Simulation summary

At the r²SCAN level, one additional He atom incorporated in an amorphous Ti35Si22N43 matrix (in one cell, at the highest saddle of the easiest endless path, with nearby atoms N 1.99, Ti 1.99, N 2.03, Ti 2.30, Ti 2.43 Å away, without zero-point energy) (remark: not checked against measurements; the glass itself settled at a site, which makes this unsure; a most stable site has a host atom moved to another place, and a lower one may have been missed; for H in metallic glasses such barriers are mostly above the measured ones; a learned potential made the glass) shows an Ea,diff of 2.24 eV. At the PBEsol on rescaled r2SCAN geometries level, one additional C atom incorporated in an amorphous TaC matrix (one simulation cell, top saddle of the lowest-energy percolating diffusion path, with C at 1.46 Å and Ta at 2.01, 2.04, 2.11 Å, ZPE neglected) (remark: not checked against measurements; the glass itself settled at a site, which makes this unsure; a cell of the glass isn't fully settled; the settled glass's own saddles weren't calculated, which makes the barrier unsure; a most stable site has a host atom moved to another place, and a lower one may have been missed; the chain of hops may not join up in DFT; exchange with the host's own atoms wasn't searched, and may be easier; for H in metallic glasses such barriers are mostly above the measured ones; a learned potential made the glass) shows an Ea,diff of 3.68 eV. At the RPBE on rescaled r2SCAN geometries level, one additional C atom incorporated in an amorphous Ti35Al15N50 matrix (one supercell, saddle-point configuration of the least-barrier path connecting periodic images, distances to N 1.81 Å and to Ti 2.00, 2.02, 2.06, 2.19, 2.24 Å, classical (no ZPE)) (remark: not checked against measurements; a site's energy may be too low, if the glass itself settled; a most stable site has a host atom moved to another place, and a lower one may have been missed; an unconverged hop may be higher; for H in metallic glasses such barriers are mostly above the measured ones; a learned potential made the glass) shows an Ea,diff of 3.22 eV. At the RPBE on rescaled r2SCAN geometries level, one additional C atom incorporated in an amorphous Ta50C25N25 matrix (in one cell, at the highest saddle of the easiest endless path, with nearby atoms N 1.92, Ta 2.10, Ta 2.16, Ta 2.18, Ta 2.33 Å away, without zero-point energy) (remark: not checked against measurements; a most stable site has a host atom moved to another place, and a lower one may have been missed; exchange with the host's own atoms wasn't searched, and may be easier; for H in metallic glasses such barriers are mostly above the measured ones; a learned potential made the glass) shows an Ea,diff of 3.03 eV. At the r²SCAN level, one additional Cl atom incorporated in an amorphous TiSi matrix (in one cell, at the highest saddle of the easiest endless path, with nearby atoms Ti 2.27, Ti 2.32, Ti 2.34, Ti 2.51, Si 2.60 Å away, without zero-point energy) (remark: not checked against measurements; a site's energy may be too low, if the glass itself settled; a most stable site has a host atom moved to another place, and a lower one may have been missed; for H in metallic glasses such barriers are mostly above the measured ones; a learned potential made the glass) shows an Ea,diff of 2.94 eV. According to PBEsol on rescaled r2SCAN geometries, one additional O atom incorporated in an amorphous Zr41Si11N48 matrix (mean across simulation boxes, uncorrected for zero-point motion) (remark: not checked against measurements; a most stable site has a host atom moved to another place, and a lower one may have been missed; the glass itself settled at a site, which makes this unsure; leaves out a cell with no converged saddle; for H in metallic glasses such barriers are mostly above the measured ones; a learned potential made the glass) has an Ea,diff of 2.48 eV. At the RPBE on rescaled r2SCAN geometries level, one additional N atom incorporated in an amorphous TiN matrix (mean across simulation boxes, uncorrected for zero-point motion) (remark: not checked against measurements; a most stable site has a host atom moved to another place, and a lower one may have been missed; exchange with the host's own atoms wasn't searched, and may be easier; for H in metallic glasses such barriers are mostly above the measured ones; a learned potential made the glass) shows an Ea,diff of 3.27 eV.